Within WC, tetragonal CdZnO2 (P4/mmm) (remark: doubtful) is found to have a DOS near EF (about ±0.4 eV) of 0.039 states/eV per atom.
Within r2SCAN+SOC, an atomically thin sheet of ScGe2SbS5 (180°-twisted bilayer, S-on-S stacking) (remark: doubtful) is found to have a work function Φ of 6.5 eV.
Within HSE06, a sheet of MoS2 (two layers, parallel, S over a hollow) (remark: doubtful) is found to have an IP of 5.8 eV.
An atomically thin sheet of Tl2O (180°-twisted bilayer with Tl directly above non-interfacial Tl) was studied in r2SCAN, where its electron affinity (EA) equals 3.8 eV.